Computed values

Compound, Symmetry, Case, Functional, Result
orthorhombic ordered Mg0.5Cd0.5Se, "Pmn21, #31", "light: 450, lifetime: 1, gap: G0W0, bands: semilocal", "a photovoltaic cell's simulation (drift-diffusion, with G0W0's gap and AMSET on r²SCAN's bands)", power conversion efficiency under 450 nm laser illumination 0.00 %
PrEr3S6, P21/m, -, "a photovoltaic cell's simulation (drift-diffusion, with HSE06's gap and AMSET on r²SCAN's bands)", power conversion efficiency under 450 nm laser illumination 33.8 %; fill factor (FF) under a 450 nm laser 82 %; J_sc/P_in (450 nm laser) 315 mA/W; Voc (450 nm laser) 1.30 V
orthorhombic ZnGaAsS, "Pmn21, #31", "light: 450, lifetime: 1, gap: HSE06, bands: semilocal", "a photovoltaic cell's simulation (drift-diffusion, with HSE06's gap and AMSET on r²SCAN's bands)", power conversion efficiency under 450 nm laser illumination 47.9 %; Voc (450 nm laser) 1.56 V; J_sc/P_in (450 nm laser) 350 mA/W; fill factor (FF) under a 450 nm laser 88 %
rhombohedral ordered Mg0.8Zn0.2Se, "R3m, #160", -, "a photovoltaic cell's simulation (drift-diffusion, with HSE06's gap and AMSET on r²SCAN's bands)", power conversion efficiency under 450 nm laser illumination 0.00 %
rhombohedral ordered Hg0.2Cd0.8Te, "R3m, #160", -, "a photovoltaic cell's simulation (drift-diffusion, with HSE06's gap and AMSET on r²SCAN's bands)", power conversion efficiency under 450 nm laser illumination 16.2 %; fill factor (FF) under a 450 nm laser 76 %; J_sc/P_in (450 nm laser) 356 mA/W; Voc (450 nm laser) 0.60 V
15R-zinc sulfide, -, -, "a photovoltaic cell's simulation (drift-diffusion, with HSE06's gap and AMSET on r²SCAN's bands)", power conversion efficiency under 450 nm laser illumination 0.00 %
chalcopyrite zinc silicon arsenide, -, -, "a photovoltaic cell's simulation (drift-diffusion, with HSE06's gap and AMSET on r²SCAN's bands)", power conversion efficiency under 450 nm laser illumination 40.07 %; fill factor (FF) under a 450 nm laser 86 %; J_sc/P_in (450 nm laser) 359 mA/W; Voc (450 nm laser) 1.30 V
Bi3SbS6, P21/m, "light: 450, lifetime: 1, gap: HSE06, bands: semilocal", "a photovoltaic cell's simulation (drift-diffusion, with HSE06's gap and AMSET on r²SCAN's bands)", power conversion efficiency under 450 nm laser illumination 36.4 %; Voc (450 nm laser) 1.19 V; J_sc/P_in (450 nm laser) 362 mA/W; fill factor (FF) under a 450 nm laser 84 %
Sb4SiSe8, F-43m, -, "a photovoltaic cell's simulation (drift-diffusion, with HSE06's gap and AMSET on r²SCAN's bands)", power conversion efficiency under 450 nm laser illumination 15.1 %; fill factor (FF) under a 450 nm laser 75 %; J_sc/P_in (450 nm laser) 362 mA/W; Voc (450 nm laser) 0.56 V
Zn5SeS4, P3m1, -, "a photovoltaic cell's simulation (drift-diffusion, with HSE06's gap and AMSET on r²SCAN's bands)", power conversion efficiency under 450 nm laser illumination 48.1 %; fill factor (FF) under a 450 nm laser 78 %; J_sc/P_in (450 nm laser) 284 mA/W; Voc (450 nm laser) 2.18 V